Calculated properties

Q: What does PBEsol on HSE06 geometries give for an Al–Ge defect pair ($\mathrm{Al_{Zr}}$–$\mathrm{Ge_{Zr}}$) in monoclinic zirconium dioxide (q = 0, S = 1/2, approximately C1 symmetry) (remark: a lower, rearranged state exists)?
A: The total spin population on the Al atoms is -0.01 electrons, the total spin population on the Ge atoms is 0.00 electrons, the total spin population on the O atoms is 1.02 electrons and the total spin population on the Zr atoms is -0.01 electrons.

Task: estimate the binary-encounter-Bethe (BEB) theory on Hartree-Fock orbitals with an ωB97M-V threshold result for gaseous TeCl(NEt2) (name: chloro(diethylamido)tellurium) (remark: not checked against measurements).
Answer: k$_{iz}$ (Maxwellian, T$_e$ = 2 eV) 8.2e-16 m³/s, k$_{iz}$ (Maxwellian, T$_e$ = 3 eV) 5.4e-15 m³/s, k$_{iz}$ (Maxwellian, T$_e$ = 5 eV) 3.1e-14 m³/s and k$_{iz}$ (Maxwellian, T$_e$ = 10 eV) 1.5e-13 m³/s

Q: What does harmonic transition-state theory on rev-vdW-DF2 give for the reaction TiCp2* → Ti(cyclo[CCHCHCHCH])(Cp)* + H* on Si-terminated C49-TiSi2(021) (axes a < c < b) (remark: this method missed its lab check on barriers; the surface itself rearranges)?
A: The log10(k$_f$/s⁻¹) at 200 °C is 11.6, the log10(k$_f$/s⁻¹) at 300 °C is 11.9, the log10(k$_f$/s⁻¹) at 400 °C is 12.0 and the log10 of the reverse rate constant in s⁻¹ at 300 °C, per site at unit coverages is 1.2.

Task: estimate the r2SCAN meta-GGA result for an O atom (bonded to 2 In and 2 Ga; 2.68 Å from the defect) at an O vacancy holding one H (charge -1; as H on metal; the missing O was bonded to 3 Ga; nearest metals Ga at 1.9 Å, Ga at 2.2 Å, Ga at 2.5 Å, Ga at 2.5 Å and Ga at 2.9 Å) in amorphous indium-gallium oxide (1:2 In:Ga) (remark: not checked against measurements; a learned potential made the glass; metals trap two of the electrons, and in HSE06 such forms are almost never as stable as charge +1; includes a lasting rearrangement of the glass; without the cell's charged background, about 0.2 eV higher per unit of positive charge; with the core hole its sign may differ).
Answer: O 1s BE shift (initial state only) vs. mean O BE of the defect-free film 0.10 eV and O 1s binding energy shift in the initial-state approximation, relative to the same atom without the defect 0.06 eV

Task: estimate the DFT (PBEsol) result for the band of the umbrella of CH3 bonded to O (one mode per cell) at the reacting site before the step OMe* + H* → MeOH (earlier: MeOH dissociates at a bond to H) on bare Mo(110) (1.1 nm² cell) (remark: such values missed their lab check in r2SCAN+rVV10).
Answer: band position (harmonic approximation) 1379 cm-1

Task: estimate the HSE06 hybrid DFT result for a regular O atom (as a self-trapping site) near the interface of SiO2 on the polar faces of 4H-SiC (model 3) (1.0 Å into the amorphous SiO2 from interface 1, the Si face, (0001), of 4H-SiC against SiO2, at a site bonded to 2 Si) (remark: one site in one model).
Answer: net magnetic moment (spin only) in charge state 0 0.00 μ_B

Task: estimate the HISS result for nitrogen on the oxygen site near the interface of a-HfO$_2$ on a-InGaZn$_4$O$_7$ (0.7 Å into the amorphous HfO2 from interface 2, at a site bonded to 3 Hf, Fermi level at the VBM of amorphous InGaZn4O7, against N2 molecules and O2 molecules) (remark: one site in one model; includes a wider rearrangement of the stack; not converged with the cell's size; its depth differs with its charge; not checked against measurements).
Answer: E^f (q = +5) -8.06 eV and E^f (q = +3) -2.52 eV

Task: estimate the HSE06 hybrid DFT result for N on O's site next to Na on Zn's site in wurtzite ZnO (P63mc) (charge +2, spin 1, about C1 symmetry, nucleus: O with 4 Zn at 1.93 to 1.98 Å, 3.15 Å from the atom with the most spin).
Answer: p-projected spin magnetization within the atom's PAW sphere 0.012 electrons

Q: What does r2SCAN meta-GGA give for a Ga atom (bonded to 4 O; 2.46 Å from the defect) at interstitial H (charge -1; as a hydroxyl; nearest metals Ga at 2.5 Å, Zn at 2.6 Å, Zn at 2.7 Å, Zn at 2.8 Å and Ga at 2.8 Å) in amorphous gallium-zinc oxide (1:2 Ga:Zn) (remark: not checked against measurements; a learned potential made the glass; metals trap two of the electrons, and in HSE06 such forms are almost never as stable as charge +1; without the cell's charged background, about 0.2 eV higher per unit of positive charge; with the core hole its sign may differ)?
A: The Ga 1s BE shift (initial state only) vs. mean Ga BE of the defect-free film is 0.18 eV and the Ga 1s binding energy shift in the initial-state approximation, relative to the same atom without the defect is 0.50 eV.

Task: estimate the PBEsol ΔSCF on r2SCAN+rVV10 geometries result for a C atom (in a molecule with no bond to the surface; bonded to H, 2 C and Ru; one of 8 alike) of intact adsorbed Ru(EtCp)2 on β-Si$_3$N$_4$ (0001) with surface densities of 6.0 nm⁻² for NH$_2$ and 6.0 nm⁻² for NH (adsorbed at a surface density of 0.67 × 10¹⁴ per cm²) (remark: its lab check passed, but had no case like this).
Answer: C 1s binding energy (referenced to the vacuum level of the adsorbate-free surface, calibrated to one measured line) 289.12 eV

Task: estimate the r2SCAN+rVV10 result for perovskite-type CaTiO$_3$ containing 2 K on Ca sites and 2 Nb on Ti sites per 8 formula units (single SQS cell, no applied stress, Cc space group) (remark: not checked against measurements).
Answer: avg. bond distance for K 2.768 angstrom, shortest bond distance involving potassium 2.550 angstrom, K-site ECoN 10.6, largest deviation of K from its ideal lattice site 0.07 angstrom, avg. bond distance for Ca 2.487 angstrom and shortest bond distance involving calcium 2.323 angstrom

Task: estimate the HSE06-D3(BJ)//r2SCAN+rVV10 with a CCSD(T) cluster correction result for the etch step (*Ge)GeH3 → *GeH + GeH2(g) (GeH2 leaving) on H-covered Ge(111) with one adatom bound to each topmost Ge (1.25 nm² surface cell) (remark: r2SCAN+rVV10 missed its lab check on barriers; a lower path may exist; the products lie above the transition state; the saddle covers only part of the step).
Answer: energy barrier 1.75 eV and overall reaction barrier, taken as the greatest climb from any state to a later one on the energy profile including desorption 2.34 eV

Q: What does r2SCAN+rVV10 give for the reaction O-H* + O-La(iPrCp)2* → (O)2La(iPrCp)* + iPrCpH (later ligand exchange; following O-H* + La(iPrCp)3 → O-La(iPrCp)2* + iPrCpH; the grafted La is bonded to one O and two OH of the surface) on hydroxyl-covered (0001) face of hexagonal La$_2$O$_3$ with an areal density of 10.0 OH nm⁻² (1.20 nm² surface cell) (remark: this method missed its lab check on barriers)?
A: The activation barrier is 0.89 eV, the E$_a$,rev (from adsorbed products) is 0.07 eV and the energetic span of the reaction path, desorption included (largest rise from any state to a later one) is 1.87 eV.

Task: estimate the HSE06-D3(BJ)//r2SCAN+rVV10 result for the reaction Pd(C2H5)* + Cl* + C2H6(g) → Pd(C2H5)2* + HCl(g) at a top Pd atom (originally bonded to 4 Cl) on α-PdCl2(110) (1.55 nm² cell) (remark: not checked against measurements; a state may be metastable).
Answer: reaction energy of the ligand uptake step 1.36 eV

Q: What does r2SCAN meta-GGA give for B on C's site next to interstitial F in 4H-SiC (P63mc) (4H polytype, charge +1, Cs symmetry, local vibrational mode: the 2nd highest of 2, in a phonon gap) (remark: its lab check passed, but had no case like this)?
A: The ¹¹B→¹⁰B isotope shift of the harmonic frequency for the defect's B atom is 5.3 cm-1.

Q: What does rev-vdW-DF2 give for CH$_3$CH(CH$_3$)NCHCNC(CH$_3$)CH$_3$* → CH$_3$CH(CH$_2$)NCHCNC(CH$_3$)CH$_3$* + H* on Co/Si-terminated CoSi$_2$(110) (remark: not checked against measurements)?
A: The Δ$_r$E for separately adsorbed species is 0.20 eV.